tetragonal UCu$_{2}$Ge$_{2}$ (I4/mmm), (100) face, 7.9 Å slab / optB86b-vdW (remark: doubtful: it includes the strain energy of another functional's geometry) / surface energy: 1.94 J/m²
palladium tetrafluoride (PdF$_{4}$), ultrathin sheet / HISS / ionization potential: 11.70 eV
rhombohedral Ca$_{4}$Pt$_{3}$ (R-3m) / r2SCAN / volume: 23.8 Å³ per atom
Ca2In2Bi3 (C2/m), (100) surface, 8.1 Å film / PBEsol / work function: 3.79 eV
trigonal BaMnPtO$_{6}$ (P312), (11-20) face, 5.1 Å slab / TASK / net moment: 0.11 μB per atom
monoclinic Sc$_{6}$O$_{5}$ (C2/m), point defect N$_{\mathrm{O}}$ (site 3 of 3), on 1 of 15 sublattice sites / r2SCAN / lattice constant a: 5.473 Å / lattice constant b: 9.452 Å / lattice constant c: 5.469 Å / mean distance from the doped site to its 6 nearest neighbours: 2.193 Å / change in volume per atom: 0.287 %
LiBeN (P21/c), (001) surface, 9.4 Å film / HISS / calculated smallest direct gap: 3.350 eV
orthorhombic Ti$_{3}$S (Cmcm), (010) face, 9.2 Å slab / HSE12 / density of states within about 0.2 eV of the Fermi level: 0.519 states/eV per atom
tetragonal MgZrZn$_{2}$ (P4/mmm), (110) face, 4.4 Å slab / r²SCAN+SOC / work function: 3.48 eV
tetragonal MgRh$_{2}$NiN (P4/mmm), point defect Ga$_{\mathrm{Ni}}$, on 1 of 6 sublattice sites / vdW-DF-C09 (remark: doubtful: it includes the strain energy of another functional's geometry) / substitution energy: 0.44 eV
Ba$_{2}$In$_{3}$Bi$_{2}$, film, in (100) orientation,, ≈12-Å-thick layer, indices in the ordered crystal's lattice basis / WC / work function: 3.29 eV
tetragonal TiTa$_{4}$Mo$_{5}$ (P4/mmm) / r²SCAN+SOC / calculated band gap: 0.00 eV
Fe2Ni5 (R-3m) / PBEsol / elastic constant C13: 113.9 GPa / elastic constant C33: 430.9 GPa / elastic constant C44: 85.11 GPa / largest spin moment on one atom: 2.385 μB / Poisson's ratio (Hill average): 0.299 / longitudinal speed of sound in a polycrystal: 6.144 km/s
orthorhombic Ag$_{3}$PSe$_{4}$ (Pmn2$_{1}$), vanadium-on-Ag substitution (site 1 of 2), with 8.33% vanadium / r2SCAN / lattice constant a: 7.841 Å / lattice constant b: 7.441 Å / lattice constant c: 6.694 Å / mean distance from the doped site to its 6 nearest neighbours: 2.661 Å / change in volume per atom: 0.080 %
tetragonal chromium phosphide (CrP) (I4$_{1}$md), (100) face, 7.5 Å slab / r2SCAN / calculated band gap: 0.00 eV
anticotunnite magnesium silicide, (001) face, 16.0 Å slab / optB86b-vdW / work function: 3.80 eV